Calculated properties

formula  space group  system  method  remark  result
CeIn5Ir  P4/mmm  Sn(In) (12-fold site), 1 out of 20  PET-OMat-S (machine-learned potential)  -  substitution energy -0.2 eV
CoNb2Si2  C2/m  Fe(Co), 1 out of 6  DFT-HSE06  doubtful: it includes the strain energy of another functional's geometry  substitution energy 1.0 eV
Mn3Sn2(10-11) surface  R-3m  thickness t = 4.5 Å  MACE-MPA-0 (machine-learned potential)  not the ground state  surface energy 1.0 J/m²
MgZr2  C2/m  Hf(Zr), 1 out of 24  MACE-MPA-0 (machine-learned potential)  -  substitution energy 0.0 eV
NiPd3  -  (0001) slab, thickness ~9 Å, Zn replacing the outermost Pd atoms  DFT-PBEsol  -  mean distance to the nearest neighbour 2.566 Å; height between the outermost atoms 6.374 Å; distance from a replaced site to the nearest atom of the rest of the film 2.577 Å
Al3Ga2Mg3Pd(10-10) surface  P-62m  thickness t = 5.9 Å  rev-vdW-DF2  -  density of states within about 0.2 eV of the Fermi level 0.461 states/eV per atom
BeCdSe2  I-42d  neutral Cd vacancy, 32-atom cell, from the pure elements  DFT-HSE06  doubtful: it includes the strain energy of another functional's geometry  formation energy 3.5 eV
Cl6HgK2Mn(110) surface  P-1  thickness t = 7.2 Å  GAM  not the ground state  largest spin moment on one atom 4.483 μB
Au5GeZn4(110) surface  P4/mmm  thickness t = 6.8 Å  optPBE-vdW  -  density of states within about 0.2 eV of the Fermi level 0.383 states/eV per atom
Ba4NiO6  R-3c  neutral Ni vacancy, 44-atom cell  r2SCAN+rVV10  -  net spin moment of the cell 4 μB; largest spin moment on one atom 0.198 μB
KPPb  P63mc  P(Pb)^{0}, 24-atom supercell, elemental reference states  BLYP  doubtful: it includes the strain energy of another functional's geometry  formation energy 0.5 eV
H6RuSr2(110) surface  Fm-3m  thickness t = 10.6 Å  DFT-r2SCAN  -  ionization energy 4.0 eV
TaNb2Si2  P4/mbm  neutral Ta vacancy, 30-atom cell, from the pure elements  DFT-HSE06  doubtful: it includes the strain energy of another functional's geometry  formation energy 2.4 eV
MgYNi2Si2  P-3m1  (10-10) surface, 7.0 Å film  MACE-MPA-0 (machine-learned potential)  -  surface energy 1.8 J/m²
IrRh4  -  (110) slab, around 8 Å thick, {210} surface in the parent cubic setting, substitutional Pt on the outermost Rh sites  DFT-PBEsol  -  density of states within about 0.2 eV of the Fermi level 1.361 states/eV per atom
HgMg2Te4Zn  P3m1  V(Mg)^{0} (site 2 of 2), 32-atom supercell, elemental reference states  DFT-r2SCAN  -  formation energy 3.7 eV